Calculated properties

antiparallel bilayer CdI2-type PbBr2, sliding AbC AcB → AbC BaC, site letters run upward through the stack, cations lowercase and anions uppercase
functional: optB86b-vdW
remark: not checked against measurements; sensitive to the choice of valence shells
formation energy of a shear domain wall within the FK model: 0.363 eV/nm
tensile domain wall energy (Frenkel-Kontorova model): 0.602 eV/nm
tensile domain wall thickness in the FK model: 3.46 nm

cubic BAs [F-43m], under [221] uniaxial tensile stress
functional: r²SCAN
lateral strain normal to both the tensile axis and [1-10] at 15% elongation: -2.0 %
lateral strain normal to both the tensile axis and [1-10] at 17.5% elongation: -2.2 %
lateral strain normal to both the tensile axis and [1-10] at 20% elongation: -2.2 %

F/a-HfO2 at 6.7 F atoms nm⁻², N atom (bonded to 2 C and Si, and to Hf of the surface; one of 2 alike) of intact adsorbed SiMe2(NMe2)2, coverage = 0.84/nm2
functional: r2SCAN+rVV10
remark: one small patch, and a learned potential made the glass; the surface is metastable, as it has a lower form
d_min(N–C): 1.49 Å
maximum N–C bond length: 1.50 Å
N–Si bond length: 1.81 Å
d(N–Hf_surf): 2.58 Å
vertical offset Δz from the highest non-H atom of the pre-adsorption surface: -0.2 Å

gaseous SnCl2I2, name: dichlorodiiodotin
functional: binary-encounter-Bethe (BEB) theory on G0W0 levels//ωB97X-D3(BJ)
remark: this method missed its lab check
maximum total electron-impact ionization cross section: 20.8 Å²

single N atom inserted into amorphous Ir45Ta55, in one cell, at the highest saddle of the easiest endless path, with nearby atoms Ta 2.02, Ta 2.07, Ir 2.19, Ir 2.20, Ta 2.58 Å away
functional: r²SCAN
remark: a learned potential made the glass
atoms-in-molecules (AIM) net charge on the N atom: -1.40 e
approx. partial volume V_N: 5.0 Å^3
max. host atom displacement (Ta moves most): 0.37 Å

α-Al2O3, complex formed by a carbon substitutional on aluminum and an yttrium substitutional on aluminum, charge 0, spin 1/2, about C1 symmetry, nucleus: O with 1 C at 1.38 Å and 3 Al at 1.95 to 2.18 Å, 1.38 Å from the atom with the most spin
functional: PBEsol on HSE06 geometries
¹⁷O isotropic hyperfine coupling constant: -10.3 MHz
anisotropic ¹⁷O hyperfine coupling constant b (A∥ = a + 2b): -13.1 MHz
¹⁷O C_Q: -8.32 MHz
∫(ρ↑ − ρ↓) dV over the atom's Voronoi cell: 0.071 electrons

(001)-oriented polar orthorhombic Hf0.5Zr0.5O2 (space group Pca2_1) between short-circuited (110)-oriented molybdenum electrodes, 8 cation layers thick, ordered alloy under +1% biaxial strain, bcc Mo strained to match the film, abrupt interfaces, single domain, polarization relative to cubic fluorite
functional: RPBE on r2SCAN+rVV10 geometries
remark: not checked against measurements
through-thickness electric field in the film (positive along P, negative against it): -1.0 MV/cm

elementary step *CH3OH → *CH3O + *H on Rh(111) in the presence of 1.9 adsorbed MeCp per nm², cell cross-section 1.57 nm^2
functional: harmonic transition-state theory on optB88-vdW//rev-vdW-DF2
remark: the same calculation in rev-vdW-DF2 missed its lab check on clean surfaces' barriers; any barrier to entering the layer is left out
log10 of the probability of reaction per impinging gas molecule at 300 °C, provided the layer does not block it: -3.0

β-Si3N4(0001) with 6.0 NH2/nm² and 6.0 NH/nm², gain peak (mostly the symmetric N-H stretch of weakly hydrogen-bonded NH2 bonded to Si) in the infrared difference spectrum (after less before, reacting groups only, field normal to the surface, 20 cm-1 line width) of the step N-H* + SiPh(OMe)3 → N-SiPh(OMe)2* + MeOH, supercell cross-section 1.5 nm²
functional: r2SCAN+rVV10
remark: not checked against measurements; the product may have lower forms
infrared intensity per cell of a single line as high as the gain peak: 14 km/mol

reaction Hf(HCl)Cp2(NH)Cl* → HfCp2(NH)Cl* + HCl* on Hf/N-terminated HfN(100)
functional: harmonic transition-state theory on rev-vdW-DF2
remark: this method missed its lab check on barriers; an adsorbate's ring lies on the surface, and has nearly left its metal; the barrier may be far too high, as the path may not begin at the reactant's lowest pose; a reactant or product has no intact minimum
log10 of the forward rate constant in s⁻¹ at 200 °C: -5.7
log10 of the forward rate constant in s⁻¹ at 300 °C: -2.3
log10 of the forward rate constant in s⁻¹ at 400 °C: 0.1

Si(100)-(2×1), with one H on each dimer atom, reaction Si-H* + AlEt3 → Si-Et* + AlHEt2 (ligand's swap with surface hydrogen), 1.18 nm² cell
functional: transition-state theory on rev-vdW-DF2//r2SCAN+rVV10
remark: not checked against measurements
base-10 logarithm of the forward reaction rate constant (s⁻¹) from the adsorbed complex at 100 °C: -0.7
base-10 logarithm of the forward reaction rate constant (s⁻¹) from the adsorbed complex at 200 °C: 1.8
base-10 logarithm of the forward reaction rate constant (s⁻¹) from the adsorbed complex at 300 °C: 3.5
base-10 logarithm of the forward reaction rate constant (s⁻¹) from the adsorbed complex at 400 °C: 4.6

cubic CoSi [P2_13], B20 structure, (001)[100] shear, other stresses relaxed
functional: PBEsol
τ_true at shear strain γ = 18.5%: 18.0 GPa
τ_true at shear strain γ = 19.2%: 17.9 GPa
τ_true at shear strain γ = 20.1%: 17.3 GPa
τ_true at shear strain γ = 21%: 16.2 GPa